Simulation summary

Au1 Ca2 Sn2 [C2/m] by r2SCAN meta-GGA -> spectral reflectance R(λ) at 450 nm 54 %, spectral reflectance R(λ) at 550 nm 50 %, spectral reflectance R(λ) at 633 nm 50 %, spectral reflectance R(λ) at 650 nm 49 %